Simulation summary

Crystal & Space group & Case & Method & Remark & Result \\
\hline
intermetallic Pt₄NiAg & P4/mmm & spins alternating (110) planes & r²SCAN & - & largest atomic spin magnetic moment 0.995 Bohr magnetons; relative energy E_rel (FM-initialized state taken as zero) 103.9 meV per Ni atom \\
AgSbO2 & R-3m & - & HSE06 & without LO-TO splitting & highest-frequency Γ mode without LO–TO splitting 665 cm⁻¹ \\
cesium potassium antimonide (CsKSb₃) & Fmmm & - & r²SCAN & - & volume 44.8 A^3/atom \\
Mg2Ta2O7 & C2/m & -1.5% uniaxial strain along [100] & DD-r2SCANH & - & calculated energy band gap 6.82 eV \\
Ge4Se3Te & Pm & - & r2SCAN+rVV10 & - & shortest Se–neighbor distance in the first coordination shell 2.537 Å; longest Se bond length in the first coordination shell 2.585 Å \\
SrMg2Bi2O8 & R-3 & - & GGA-PBEsol & - & E_form -1.66 eV/atom \\
B₅AlN₄P₂ & R3 & +0.5% biaxial strain in the (0001) plane & rSCAN & - & conduction-band effective mass 0.70 m_0 \\
In4Pd6SnPb & C2/m & - & r2SCAN+rVV10 & - & E_form -0.48 eV/atom \\
lanthanum indium sulfide (LaInS₂) & R-3m & +3% biaxial strain in the (0001) plane, other dimensions held & HSE06 & - & calculated min. direct gap 2.681 eV; direction-averaged hole mass mh (harmonic mean) 0.370 m_0; strain energy per atom 15.88 meV atom⁻¹; mean in-plane stress σ∥ (positive = tensile) 2.780 GPa \\
Al₂SbP & I-42d & - & TPSS & - & calculated energy band gap 0.85 eV \\
V2Ga3 & P-1 & - & PET-MAD-S 1.6 (machine-learned potential) & - & lowest optical-branch frequency at the BZ center (negative for an imaginary mode) 128.3 cm⁻¹ \\
intermetallic MoRhNi₂ & P4/mmm & - & PET-OMat-S (machine-learned potential) & - & second-order elastic constant C44 137.2 GPa; Poisson's ratio νH in the Hill approximation 0.324; longitudinal wave velocity of the polycrystalline aggregate 5.894 km/s; S-wave velocity of the polycrystalline material 3.010 km/s; θD from the mean sound velocity 429.6 K \\